compound & symmetry & functional & remark & energy of mixing ΔE$_{mix}$ (reference states: SrPtAs$_{2}$ and SrPtSb$_{2}$, both in space group Cmcm) [meV/atom] \\
\hline
Sr$_{2}$Pt$_{2}$Sb$_{3}$As & Amm2, #38 & BEEF-vdW & doubtful: it includes the strain energy of another functional's geometry & -6.574 \\